Computed values

Task: estimate the r²SCAN result for Al2ZnV (I-4m2, no. 119).
Answer: V 3d electron count per atom (filled states) 4.2, occupied V 3d band centre relative to EF -1.40 eV, Zn 3d electron count per atom (filled states) 9.9, occupied Zn 3d band centre relative to EF -7.54 eV, Al 3p electron count per atom (filled states) 2.6 and occupied Al 3p band centre relative to EF -3.73 eV

Q: What does r²SCAN give for Fe2P (P-62m)?
A: The volume-normalised absorption cross-section of a small spherical particle in water over 400–700 nm is 12 μm²/μm³ and the volume-normalised absorption cross-section of a small spherical particle in water over 700–1350 nm is 3.2 μm²/μm³.

Task: estimate the r²SCAN+rVV10 shifted to the HSE06 gap result for LaCa2LiSe4 (P2/m, no. 10).
Answer: index of refraction at 589 nm along a principal axis tilted 44° from a 2.49, nb(589 nm) 2.51 and index of refraction at 589 nm for light polarized 25° from the c-axis 2.56

Task: estimate the r²SCAN+rVV10 result for SrAs2S4 (P1, no. 1).
Answer: electron effective mass m* 0.39 m_0

Task: estimate the r²SCAN result for In2Ba4N (I4_1/amd, no. 141).
Answer: modulus of the nitrogen nuclear quadrupole coupling e²Qq/h 0.400 MHz and highest ν_NQR(N) 0.300 MHz

Q: What does r²SCAN give for Pd8MgSb2 (Immm, no. 71)?
A: The DOS at EF with SOC is 0.29 per eV per atom.

Q: What does r²SCAN give for RhY3O (Cmcm, no. 63)?
A: The volume is 20.3 Å^3/atom.

Task: estimate the r²SCAN+rVV10 result for Y3Ca2Te6 (C2/m, no. 12).
Answer: average Bader volume of Ca 14.5 Å³, average Bader volume of Y 16.7 Å³ and average Bader volume of Te 46.3 Å³

Q: What does r²SCAN+U+rVV10 give for In4Mn3Cl10 (I4/mmm, no. 139)?
A: The Bader partial charge averaged over Mn sites is 1.46 e, the Bader partial charge averaged over In sites is 0.84 e and the Bader partial charge averaged over Cl sites is -0.77 e.

Task: estimate the r²SCAN result for Ir2Ba3Si4 (C2/m, no. 12).
Answer: volume 24.9 Å^3/atom

Q: What does HSE06 give for SnGe2Te2Se (Cmc2_1, no. 36)?
A: The computed E_gap is 0.83 eV.

Task: estimate the r²SCAN + SOC result for PaRhSr2O6 (Fm-3m, no. 225).
Answer: spin splitting of the valence band 0.00 meV, α (VB spin splitting) 0.00 eV Å, spin splitting ΔCB 0.00 meV and conduction-band spin-splitting coefficient α 0.00 eV Å

Q: What does r²SCAN+rVV10 shifted to the HSE06 gap give for InCdNaBr6 (P312, no. 149)?
A: The threshold energy for direct absorption of 1 per micrometer is 3.66 eV, the computed absorption threshold measured from the band-gap energy is 0.11 eV, the threshold energy for direct absorption of 10 per micrometer is 4.46 eV, the α_direct at λ = 589 nm is 0.00 per μm and the ideal solar cell efficiency η (thickness L = 0.5 μm, direct absorption) is 0.7 %.

Task: estimate the HSE06 result for Cs2UF8 (Imm2).
Answer: computed E_gap 4.63 eV

Q: What does HSE06 give for Chevrel phase Mo6NpSe8 (R-3, no. 148)?
A: The computed E_gap is 0.00 eV.

Q: What does r²SCAN give for Ga2RuY8 (C2/m, no. 12)?
A: The modulus of the gallium nuclear quadrupole coupling e²Qq/h is 13.7 MHz and the highest ν_NQR(Ga) is 7.04 MHz.

Task: estimate the r²SCAN+rVV10 result for SnPd2Te3 (P-3m1, no. 164).
Answer: bulk modulus K 62 GPa

Task: estimate the r²SCAN+rVV10 result for C7H17NO7S (P-1, no. 2).
Answer: volume 7.8 Å^3/atom

Q: What does r²SCAN give for Sc6CP2S3 (C2/m, no. 12)?
A: The shear elastic modulus is 76.6 GPa, the Young's modulus (Y) is 185 GPa, the Poisson's ratio ν is 0.21, the crystal density is 3.51 g cm⁻³, the bulk modulus of elasticity is 105 GPa and the AU is 0.17.

Task: estimate the HSE06 result for SnGaAg2Se4 (I-4, no. 82).
Answer: computed E_gap 0.00 eV

Q: What does r²SCAN give for Ru5Mo2SiB2 (P4/mbm, no. 127)?
A: The nearest-neighbour Ru–B distance is 2.16 Å, the nearest-neighbour Ru–Si distance is 2.48 Å and the nearest-neighbour Mo–B distance is 2.55 Å.

Task: estimate the r²SCAN result for Hf6MoPt (I4/mmm).
Answer: real dielectric function ε1(633 nm) 2.1 and dielectric loss factor ε″ at 633 nm wavelength 18

Q: What does r²SCAN give for Sn-119 Moessbauer spectrometry of Sn2Mg2Y (Cmcm, no. 63)?
A: The mean isomer shift δ with respect to CaSnO3 or SnO2 is 2.15 mm/s.

Task: estimate the r²SCAN+U result for KMo5O13 (P21).
Answer: B/G 2.16, longitudinal sound velocity vL 6.32 km s⁻¹, speed of sound (transverse waves) 3.38 km s⁻¹, average acoustic velocity 3.78 km s⁻¹, Debye temperature θD 475 K and minimum phonon thermal conductivity 1.3 W/(m K)